Simulation summary

optB88-vdW//r2SCAN+rVV10 gives the reaction HfCp(NMe2)3 → Hf(C5H5)(NMe2)2* + NMe2* (HfCp(NMe2)3 = (cyclopentadienyl)tris(dimethylamido)hafnium) at a full inhibitor layer of bis(dimethylamino)dimethylsilane (bound by SiMe2(NMe2)2 → SiC6H17N2* + ½ H2; 1.9 per nm²) on clean Ru(0001) (1.57 nm² surface unit cell) (remark: not checked against measurements; an unconfirmed saddle; the inhibitors move aside, over an unknown barrier) a transition-state energy (relative to the separated reactants) of 2.11 eV, an activation barrier (from the adsorbed state) of 3.07 eV and a shift of the transition-state energy by the inhibitor (inhibited less uninhibited surface, each at its best site) of 3.82 eV. r2SCAN-D4//ωB97X-D3(BJ) gives Cl⁻ production by DEA to gas-phase ZrClBr with ZrBr as the neutral fragment (remark: not checked against measurements; a ground state's spin is unsure) a thermochemical threshold energy at 0 K of 1.70 eV. HSE06 on r2SCAN geometries predicts that a Ga atom (bonded to 4 O; 3.88 Å from the defect) at an O vacancy holding one H (charge -1; as H on metal; the missing O was bonded to 1 In and 2 Ga; nearest metals Ga at 1.9 Å, In at 2.0 Å, Ga at 2.4 Å, Ga at 3.4 Å and Ga at 3.6 Å) in amorphous In-Ga-O with In:Ga = 1:5 (remark: such values missed their lab check; a learned potential made the glass; metals trap two of the electrons, and in HSE06 such forms are almost never as stable as charge +1) has a quadrupole coupling C_Q of ⁷¹Ga of 26.5 MHz. r2SCAN+rVV10//rev-vdW-DF2 predicts that the reaction Ti(CH3CH(CH3)O)3(CH3C(CH3)O)* → Ti(CH3CH(CH3)O)3* + CH3C(CH3)O* on N/Ti-terminated TiN(100) (remark: this method puts whole depositions too far uphill) has a reaction energy (each species adsorbed separately) of 1.44 eV. HISS predicts that the O2 interstitial in amorphous Ga-Zn oxide with a cation ratio of Ga:Zn = 2:1 (next to a cavity, relaxed structure at charge 0: triplet O2 bound to Zn through one O at 2.44 Å, second O not metal-bound) (remark: a learned potential made the glass; not checked against measurements, and a related check on crystals missed; one site in one model) has a transition level below conduction band (0/-2) of 1.22 eV, a transition level below conduction band (0/-1) of 1.30 eV and a transition level below conduction band (-1/-2) of 1.14 eV. LC-ωPBE-D3(BJ)/SMD//B3LYP-D4 predicts that the aqueous cleavage of the Si-O bond of Si(OSiH3)(CH3)2-OSiH3 (a cluster model of a low-k organosilicate) by OH⁻ (3 further explicit waters, etchant at 1 mol/L, associative path) (remark: this method missed its lab check; the change with temperature is unreliable) has a log10 of the Eyring rate per bond in s⁻¹ (80 °C, 1 mol/L of etchant) of 0.4. PBEsol ΔSCF on r2SCAN+rVV10 geometries predicts that an F atom (bonded to Hf of the surface) of reacted ClF3 (split into ClF (with no bond to the surface) and 2 × F (on Hf)) on amorphous HfO2 with 6.7 OH per nm² (coverage 0.84 per nm²) (remark: its lab check passed, but had no case like this; one small patch, and a learned potential made the glass; other products may be lower) has a core-level F 1s binding energy (from the vacuum level of the adsorbate-free surface, calibrated to one measured line) of 688.30 eV. RPBE on r2SCAN geometries predicts that substitutional Te solute on the W site at a coherent (112) twin boundary in W (Im-3m, #229) (remark: not checked against measurements) has a segregation energy (on the site nearest the fault plane, negative if bound) of -0.387 eV and a segregation energy (on the lowest site near the fault, negative if bound) of -0.572 eV. rev-vdW-DF2//r2SCAN+rVV10 predicts that initially bare β-Si3N4(10-10), after replacing 0.8 N per nm² by 3 Cl each (1.32 nm² cell) (remark: a rebuilt layer, which a real surface needn't reach) has a shift of the vacuum level from the unmodified surface (against the potential deep in the slab) of -0.06 eV. RPBE on rescaled r2SCAN geometries gives F bound to the Si vacancy in TiSi2 (Cmcm, #63) (lowest-energy Si site, F coordinated by 3 Ti and 3 Si, vacancy formation energy included, F referenced to F2 gas and Si to the pure element) (remark: not checked against measurements) a solution energy (without zero-point energy) of -0.83 eV and a solution energy (with zero-point energy from r2SCAN) of -0.81 eV. scalar-relativistic LDA gives the Rb–Tc pair (neutral atoms, isolated) (ΔE = E_pair − ΣE_atom, lowest electronic state identified) (remark: not checked against measurements) an interaction energy (2.4 Å apart) of -0.648 eV, an interaction energy (2.6 Å apart) of -0.978 eV and an interaction energy (2.8 Å apart) of -1.209 eV. r2SCAN ΔSCF on HSE06 geometries predicts that a Si atom (bonded to 2 O at 1.64 Å and 2 Si at 2.34 Å; 1.5 Å into the Si from the interface) in a stack of atomistic model 2 of SiO2 on the (110) surface of silicon (remark: atoms' shifts narrowly missed their lab check; one small model of the interface; the frozen core made Si's shifts 12% too large in test molecules) has a core-level Si 2p binding-energy shift (relative to the mean line inside the Si) of 1.74 eV. RPBE//rev-vdW-DF2 predicts that an adlayer of MoCp on Mo(321) (1.11 nm² cell) (remark: not checked against measurements; at best metastable in rev-vdW-DF2; lies above a mixture of thinner and denser layers in rev-vdW-DF2) has a mean formation energy per adsorbate (5.4 per nm², against Mo(s), CH4(g) and H2(g)) of 7.64 eV. PBEsol (partly with r2SCAN force constants) + T-matrix and Boltzmann transport gives Ag on C's site in 3C-SiC (F-43m) (charge +3, no free-carrier scattering, 1e20 defects/cm³) (remark: the same calculation in r2SCAN missed its lab check on dopants that give free carriers; from a small supercell, whose images affect the defect strongly) a lattice thermal conductivity at 300 K (with only the defect's mass change) of 186 W/(m K). transition-state theory on r2SCAN+rVV10 gives the reaction Si-H* + HfCl4 → Si-Cl* + HfHCl3 on Si0.5Ge0.5(100)-(2×1), with one H on each dimer atom (1.22 nm² cell, gas at 10 Pa) (remark: this method missed its lab check on sticking probabilities; one random arrangement of the alloy) a Arrhenius activation energy of the reaction from the adsorbed state (250 °C) of 1.14 eV, a log10 of the prefactor of the reaction from the adsorbed state in s⁻¹ (250 °C) of 12.0, a log10 of the rate constant of the reaction from the adsorbed state in s⁻¹ (250 °C) of 1.1, a log10 of the reverse rate constant in s⁻¹ (250 °C) of 11.0 and a log10 of the reaction probability per collision (250 °C) of -11.3. r2SCAN-D4//PBE0-D3(BJ) predicts that the gas-phase reaction HCOOH → CO2 + H2 (remark: not checked against measurements) has a reaction enthalpy at 298 K of -19.4 kJ/mol.